Computed values

* La3Bi2S [P-3m1]: MACE-MPA-0 (machine-learned potential) elastic modulus C44 43.22 GPa, Poisson's ratio from the Hill-averaged bulk and shear moduli 0.271, aggregate compressional wave velocity VP 3.448 km s⁻¹, polycrystalline transverse sound velocity 1.934 km s⁻¹, Debye temperature from elastic constants 200.4 K
* LaPd4Al2 [No. 139]: PET-OMat-S (machine-learned potential) elastic modulus C44 27.46 GPa, maximum phonon frequency at Γ (simulation cell) 355.4 cm^-1, Poisson's ratio from the Hill-averaged bulk and shear moduli 0.374, aggregate compressional wave velocity VP 4.411 km s⁻¹, polycrystalline transverse sound velocity 1.979 km s⁻¹, Debye temperature from elastic constants 255.4 K
* Pt5Cu3 [No. 166]: EAM (force field) elastic modulus C44 54.47 GPa, Poisson's ratio from the Hill-averaged bulk and shear moduli 0.374
* Co6BSi2 [No. 189]: SevenNet-0 (machine-learned potential) (remark: doubtful: it relaxed to a cell whose proportions differ from the given one's by over 8%) elastic modulus C44 126.2 GPa, Poisson's ratio from the Hill-averaged bulk and shear moduli 0.341, aggregate compressional wave velocity VP 6.738 km s⁻¹, polycrystalline transverse sound velocity 3.312 km s⁻¹, Debye temperature from elastic constants 509.9 K
* V2AlN [No. 194]: PET-OMat-S (machine-learned potential) elastic modulus C44 119.8 GPa, Poisson's ratio from the Hill-averaged bulk and shear moduli 0.228, aggregate compressional wave velocity VP 7.816 km s⁻¹, polycrystalline transverse sound velocity 4.640 km s⁻¹, Debye temperature from elastic constants 671.8 K
* TaNiCu [No. 187]: EAM (force field) elastic modulus C44 40.84 GPa, Poisson's ratio from the Hill-averaged bulk and shear moduli 0.335, aggregate compressional wave velocity VP 4.156 km s⁻¹, polycrystalline transverse sound velocity 2.069 km s⁻¹, Debye temperature from elastic constants 291.5 K
* Rh3InGaS2 [No. 166]: PET-OMat-S (machine-learned potential) elastic modulus C44 45.71 GPa, maximum phonon frequency at Γ (simulation cell) 437.9 cm^-1, Poisson's ratio from the Hill-averaged bulk and shear moduli 0.274, aggregate compressional wave velocity VP 4.970 km s⁻¹, polycrystalline transverse sound velocity 2.773 km s⁻¹, Debye temperature from elastic constants 355.9 K
* MgSc2GeO6 [No. 146]: MACE-MPA-0 (machine-learned potential) elastic modulus C44 84.05 GPa, Poisson's ratio from the Hill-averaged bulk and shear moduli 0.266
* NiPd3Pt4Bi8 [P-3m1]: PET-OMat-S (machine-learned potential) elastic modulus C44 28.89 GPa, maximum phonon frequency at Γ (simulation cell) 173.6 cm^-1, mixing energy relative to NiPtBi2 and PdPtBi2 in the P-3m1 structure 7.292 meV/atom, Poisson's ratio from the Hill-averaged bulk and shear moduli 0.379, aggregate compressional wave velocity VP 3.122 km s⁻¹, polycrystalline transverse sound velocity 1.379 km s⁻¹
* PbSn2Se2Te [No. 156]: PBEsol elastic modulus C44 49.33 GPa, Poisson's ratio from the Hill-averaged bulk and shear moduli 0.251, aggregate compressional wave velocity VP 3.603 km s⁻¹, polycrystalline transverse sound velocity 2.076 km s⁻¹, Debye temperature from elastic constants 224.7 K
* CaMg2Cu2 [No. 139]: PET-MAD-S 1.6 (machine-learned potential) elastic modulus C44 24.25 GPa, Poisson's ratio from the Hill-averaged bulk and shear moduli 0.309, aggregate compressional wave velocity VP 4.724 km s⁻¹, polycrystalline transverse sound velocity 2.482 km s⁻¹, Debye temperature from elastic constants 302.2 K
* Ti3VAl2N2 [No. 156]: PET-MAD-S 1.6 (machine-learned potential) elastic modulus C44 135.3 GPa, Poisson's ratio from the Hill-averaged bulk and shear moduli 0.176, aggregate compressional wave velocity VP 8.072 km s⁻¹, polycrystalline transverse sound velocity 5.062 km s⁻¹, Debye temperature from elastic constants 711.0 K